{"compound": "first intermediate in the aqueous cleavage of the Si-N bond of Si(OSiH3)2(NH2)-NHSiH3 (a cluster model of silicon oxynitride) by water (helped by H3PO4)", "system": "3 further explicit waters, etchant at 1 mol/L, associative path; at this point: adduct", "method": "B3LYP-D4/C-PCM", "distance between the central Si and the leaving N [angstrom]": 1.718}
{"compound": "Mg-Hf co-doped wurtzite GaN with 4.17% Mg and 4.17% Hf on the cation sites", "system": "stress-free, one quasi-random Ga44Mg2Hf2N48 cell, lowest unconstrained path found for polarization reversal in 48 formula units", "method": "r2SCAN+rVV10", "transition-state volume per cation [Å3]": 23.58, "axial ratio c/a at the transition state": 1.639, "calculated bandgap energy (at the transition state) [eV]": 2.14}
{"compound": "gas-phase reaction [GaEt]2 → 2 GaEt", "method": "ωB97M-V//PBE0-D3(BJ)", "ΔH_298K of dissociation [kJ mol⁻¹]": 31.4, "Gibbs free energy of reaction at 298 K and 1 bar [kJ mol⁻¹]": -15, "Gibbs free energy of reaction at 500 K and 1 bar [kJ mol⁻¹]": -50, "Gibbs free energy of reaction at 700 K and 1 bar [kJ mol⁻¹]": -86}
{"compound": "Mg-doped layered hexagonal ZnO (33.3% of cation sites, layers held flat)", "system": "clamped to the wurtzite phase's (0001) plane at -1% biaxial strain, one quasi-random Zn32Mg16O48 cell", "method": "r2SCAN+rVV10", "remark": "not checked against measurements", "ΔE relative to the wurtzite film [meV per formula unit]": 258.6}
{"compound": "amorphous InGaZnO4 with 6.9 OH groups per square nanometer", "system": "reaction O-GaEt2* + H2O → O-GaEt(OH)* + C2H6 (co-reactant's ligand exchange; following O-H* + GaEt3 → O-GaEt2* + C2H6; the grafted Ga is bonded to two O of the surface), 1.16 nm² cell", "method": "RPBE//r2SCAN+rVV10", "remark": "not checked against measurements; one patch of a glass that a learned potential made; other bonds change too", "energy of adsorption before reaction, with negative values for bound states [eV]": -0.20}
{"compound": "RhSi", "space_group": "Pnma", "system": "hydrogen trapped by the rhodium vacancy", "method": "RPBE on rescaled r2SCAN geometries", "remark": "not checked against measurements", "log10 of the vacancy concentration per host atom required to trap 50% of the H at 100 °C": -6.3, "log10 of the vacancy concentration per host atom required to trap 50% of the H at 400 °C": -3.5, "log10 of the vacancy concentration per host atom required to trap 50% of the H at 800 °C": -2.2}
{"compound": "Σ27 (115)[1-10] symmetric tilt grain boundary in CsCl-type IrAl", "method": "LAK + Landauer transport", "remark": "the same calculation in r2SCAN missed its lab check on pure metals' clean boundaries", "resistance-area product [fΩ m²]": 11.8, "mean electron reflection probability [%]": 77.1, "area-normalised Landauer conductance, G/A [×10¹⁵ S/m²]": 0.06538}
{"compound": "ionizing collision of an electron with a free FeCl(CO)3 molecule producing Fe(CO)3 + Cl⁺ + 2e", "method": "r2SCAN-D4//ωB97X-D3(BJ)", "remark": "not checked against measurements; a ground state's spin is unsure", "thermodynamic threshold energy at 0 K [eV]": 16.48}
{"compound": "Ta2Si", "space_group": "I4/mcm", "system": "silicon vacancy", "method": "PBEsol", "remark": "the same calculation in r2SCAN missed its lab check on diffusion in compounds; a lower path may exist", "Em in the basal plane [eV]": 6.76, "basal-plane diffusion activation energy Q, E_f + Em, stoichiometric composition at 300 °C [eV]": 9.26}
{"compound": "P6_3mc GaN with a substitutional Be_Ga concentration of 6.1×10²⁰ cm⁻³ (1.39% of Ga sites)", "system": "periodic array of neutral dopants, at the undoped r2SCAN lattice, site symmetry 3m", "method": "r²SCAN", "remark": "not checked against measurements", "average bond length around Be [angstrom]": 1.825, "distance from Be to its closest neighboring atom [angstrom]": 1.817, "maximum nearest-neighbor (NN) distance d_max of Be [angstrom]": 1.828, "magnitude of the Be off-centring from the lattice site [angstrom]": 0.02, "average first-nearest-neighbor (1NN) distance at the host site prior to substitution [angstrom]": 1.948}
{"compound": "interstitial H in amorphous Ga-Zn oxide (Ga:Zn = 1:2)", "system": "charge -1, with H bonded to Ga at 1.57 Å, and 2.80 Å from the nearest O", "method": "r²SCAN", "remark": "a learned potential made the glass; this method's wavenumbers just missed their lab check", "highest H vibrational frequency in the harmonic approximation [cm⁻¹]": 1884, "QTAIM charge of H [e]": -0.41}
{"compound": "a-HfO2 surface, F surface density 6.7 nm⁻²", "system": "reaction Hf(C2H5)* + F* + C2H6(g) → Hf(C2H5)2* + HF(g) at a top Hf atom (originally bonded to 5 F and 1 O), 1.19 nm² cell", "method": "RPBE//r2SCAN+rVV10", "remark": "not checked against measurements; a state may be metastable; one patch of a glass that a learned potential made; the surface is metastable, as it has a lower form", "reaction energy of ligand uptake [eV]": 3.04}
{"compound": "RuAl(110) (clean surface)", "system": "C atom (bonded to 3 H and N; one of 3 alike) of intact adsorbed AlH3(NMe3), coverage 1.00 per nm²", "method": "r2SCAN on r2SCAN+rVV10 geometries", "remark": "partly dissociated, with a bond stretched by over 18%; the hole is probably overscreened in this small cell; a charge-transfer final state, so the main line may lie higher", "final-state Bader charge of C, including the core-hole charge [e]": -0.82, "adsorbate's uptake of Bader electrons in response to core ionisation (overstates the charge transfer)": 0.44}
{"compound": "Ru", "space_group": "P6_3/mmc", "system": "decohesion at a (0001) layer of beryllium atoms substituting for ruthenium, 3.95 Be per nm² or 1 per 4 primitive cells of the plane, neutral cell, cut between atomic planes 2.13 Å apart", "method": "RPBE on rescaled r2SCAN geometries", "remark": "the same calculation in r2SCAN missed its lab check", "segregation energy per Be atom from the bulk to the relaxed fracture surface (negative for an embrittler) [eV]": -0.69, "relative change in relaxed work of separation with respect to the pure crystal [%]": -8.8}
{"compound": "a shorted capacitor of wurtzite GaN (0001) between Zr-ended ZrN(111) electrodes", "system": "8 cation planes thick, rock-salt ZrN strained to fit the film, abrupt single-domain model", "method": "r2SCAN+rVV10", "remark": "this method missed its lab check; carriers spilled into the film in r2SCAN+rVV10, so barriers and fields reflect a pinned band edge, not the interface; includes any change in the interface's bonding", "n-type Schottky barrier for P away from the electrode relative to P toward it [eV]": -1.85, "thick-film-scaled ΔΦB for electrons (P away from electrode − P toward electrode) [eV]": -1.72, "effective screening length of the metal–ferroelectric interface [angstrom]": -0.057}
{"compound": "neon–tin neutral-atom pair in isolation", "system": "lowest electronic state found, positive if the Sn end is positive", "method": "scalar-relativistic r2SCAN", "dipole moment at R = 1.8 Å [D]": -2.36, "dipole moment at R = 2 Å [D]": -1.78, "dipole moment at R = 2.2 Å [D]": -1.29, "dipole moment at R = 2.4 Å [D]": -0.90, "dipole moment at R = 2.6 Å [D]": -0.60, "dipole moment at R = 2.8 Å [D]": -0.40}
{"compound": "gas-phase negative ion formation via e⁻ + TiOF2 → TiF2 + O⁻", "method": "CCSD(T)//ωB97X-D3(BJ)", "remark": "not checked against measurements; some of this molecule's thresholds have a large triples correction", "thermodynamic threshold energy at 0 K [eV]": 5.61}
{"compound": "reaction Co(acac)3(g) + AlH(CH3)2(g) → CoAl(s) + 11/5 CH2CCHCCH(g) + 6 CO(g) + 48/5 H2(g)", "system": "acac: acetylacetonate", "method": "ωB97M(2) with measured sublimation enthalpies and rev-vdW-DF2's formation energy of the solid", "remark": "the same calculation in ωB97M-V missed its lab check", "ΔH_298K for the reaction [eV]": 15.02}
{"compound": "otherwise hydrogen-covered Si0.75Ge0.25(001)-(2×1) surface, epitaxially strained to the Si lattice parameter (−1.0%)", "system": "reaction Cl* + H* → HCl(g) (recombinative desorption) at the two atoms of one dimer (Si-Cl and Ge-H), 2.36 nm² cell", "method": "RPBE//r2SCAN+rVV10", "remark": "r2SCAN+rVV10 missed its lab check on barriers; no saddle was found; one random arrangement of the alloy", "activation energy barrier (Ea) [eV]": 1.99}
{"compound": "the gas-phase dissociative electron attachment e⁻ + CHFI → CHI⁻ + F", "method": "ωB97M-V//ωB97X-D3(BJ)", "remark": "not checked against measurements", "thermodynamic threshold energy at 0 K [eV]": 3.15}
{"compound": "cleavage of fluorine from surface-bound PF2, with PF and F both staying adsorbed, on tetragonal MoSi2(112) terminated by silicon", "method": "harmonic transition-state theory on optB88-vdW//rev-vdW-DF2", "remark": "the same calculation in rev-vdW-DF2 missed its lab check on barriers", "log10 k_fwd (s⁻¹) at 200 °C": 5.0, "log10 k_fwd (s⁻¹) at 300 °C": 6.3, "log10 k_fwd (s⁻¹) at 400 °C": 7.2, "log10 kb (s⁻¹ per site, unit coverages) at 300 °C": -5.6}
{"compound": "wurtzite GaN in which Ca replaces 6.25% of the cations and 2.08% of the N sites are left vacant for charge compensation", "system": "stress-free, one quasi-random Ga45Ca3N47 cell, single domain", "method": "PBEsol", "remark": "the same calculation in r2SCAN+rVV10 missed its lab check", "piezoelectric strain coefficient d33 [pm/V]": 4.4, "piezoelectric strain coefficient d31 [pm/V]": -2.0, "piezoelectric strain coefficient d15 [pm/V]": -3.8, "substrate-clamped piezoelectric response d33,f along c [pm/V]": 3.28}
{"compound": "amorphous-phase Ga2O3", "system": "O atom (bonded to 3 Ga; 2.89 Å from the defect) at an O vacancy (charge 0; the missing O was bonded to 3 Ga; nearest metals Ga at 1.5 Å, Ga at 1.6 Å, Ga at 2.5 Å, Ga at 3.3 Å and Ga at 3.3 Å)", "method": "r²SCAN", "remark": "such values missed their lab check; a learned potential made the glass", "¹⁷O QCC (C_Q) [MHz]": 5.11, "electric field gradient asymmetry parameter": 0.54}
{"compound": "GaAs", "space_group": "F-43m", "system": "under a constant hydrostatic pressure of 4 GPa, in tension along [111], other stresses relaxed, stress and strain counted from the hydrostatic state", "method": "RPBE", "remark": "not checked against measurements", "ideal tensile strength (first maximum of the true stress) [GPa]": 14.1, "engineering strain corresponding to the ideal tensile strength [%]": 17.5}
{"compound": "wurtzite GaN with 33.3% Lu on the cation sublattice", "system": "(0001) film at -1% biaxial strain, one quasi-random Ga32Lu16N48 cell", "method": "LDA", "remark": "not checked against measurements", "ε⊥(0) relative to c at fixed strain": 10.54, "static dielectric constant along c at fixed strain": 12.59}
{"compound": "CuAu-I ordered InGaAs2", "space_group": "P-4m2", "system": "vacancy of In, an ordered alloy, in its lowest form at each charge", "method": "DD-r2SCAN", "remark": "not checked against measurements", "V_rel (q = 0) [Å3]": -19.5, "slope of the defect formation energy versus biaxial strain in the (001) plane (tensile positive) for charge state 0 [meV/%]": 165, "min ∂E_form/∂ε for uniaxial stress along tetragonal [100], tension positive, minimum taken over orientations, charge state q = 0 [meV/%]": 78, "maximum strain derivative of the defect formation energy over orientations, uniaxial tension along [100] of the tetragonal cell, charge state 0 [meV/%]": 83}
{"compound": "transition state of the first step of aqueous silicon–nitrogen bond cleavage by NH2O⁻ in the silicon nitride model compound Si(NH2)2(OH)–NHSiH3", "system": "3 further explicit waters, etchant at 1 mol/L, associative path; at this point: Si-O forms", "method": "B3LYP-D4/C-PCM", "distance between the central Si and the leaving N [angstrom]": 1.731, "unsigned wavenumber of the imaginary mode [cm⁻¹]": 134, "length of the forming Si–O bond [angstrom]": 2.394, "angle between the incoming and leaving groups at the reaction center [deg]": 79}
{"compound": "alpha-Al2O3", "space_group": "R-3c", "system": "interstitial N, charge +1, spin 1, about C1 symmetry, nucleus: Al with 6 O at 1.79 to 1.99 Å, 2.4 Å from the atom with the most spin", "method": "r2SCAN on HSE06 geometries", "remark": "a lower, rearranged state exists; the ground state is unsure", "²⁷Al quadrupolar coupling constant [MHz]": 5.20, "∫(ρ↑ − ρ↓) dV over the atom's Voronoi cell [electrons]": 0.007}
{"compound": "Al-doped rutile TiO2 with 1 Al replacing Ti and 1 interstitial H per 8 formula units", "system": "lowest arrangement found, (101) film clamped to the lattice of MoO2, space group P1, the ideal rutile cell's axes", "method": "PBEsol", "remark": "not checked against measurements; for one orientation of the dopants; the cell is polar, so this may be a frozen ferroelectric's response; undoped rutile TiO2 comes out much too soft; includes local shifts around the defects", "P_ion (formal charges) [μC/cm2]": 23.6}
{"compound": "V_O in a-In-Ga-Zn-O (In:Ga:Zn = 1:1:4)", "system": "156-atom sample no. 2", "method": "HSE06 (relaxed in HSE06) + transition-state theory with r2SCAN prefactors", "remark": "a learned potential made the glass; not checked against measurements; corrected for the glass's own relaxation", "Arrhenius Ea of defect diffusivity D, charge +2, 100–400 °C [eV]": 1.52, "Arrhenius pre-exponential of the diffusivity as log10(D0 in cm²/s), q = +2, T = 100–400 °C": 0.7}
{"compound": "α-cristobalite SiO2(101) with 4.9 Q³ silanols/nm²", "system": "O atom (in C6H14O3V; bonded to C and V; one of 2 alike) of the adsorbed product of the step O-H* + VO(OiPr)3 → O-VO(OiPr)2* + iPrOH, coverage 0.61 per nm²", "method": "HSE06 ΔSCF on r2SCAN+rVV10 geometries", "remark": "not checked against measurements; the product may have lower forms", "core-level O 1s binding-energy shift (relative to O bonded to C and V in gaseous VO(OiPr)3) [eV]": 0.57}
{"compound": "Cu", "space_group": "Fm-3m", "system": "Al_Cu-H_i pair, 108-site supercell, 4.00 Å apart, sharing 1 host neighbour, H beside 6 Cu", "method": "r²SCAN", "d_min(H-Cu) [angstrom]": 1.82}